We ran DSH on a F_O center (4-fold site) in scandium hafnium niobium oxide ScHf2NbO8 (C2) (1 in 16) and found that its theoretical width of the largest electronic gap close to E_F is 2.885 eV, its theoretical energy gap between occupied and unoccupied states is 2.615 eV and its net spin magnetic moment per cell is 1 Bohr magnetons.
When a Cd_Al center in scandium indium aluminum nitride Sc4InAlN6 (P2/m) (1 in 4) is calculated with HSE, the theoretical width of the largest electronic gap close to E_F is 2.014 eV and the theoretical energy gap between occupied and unoccupied states is 0.000 eV.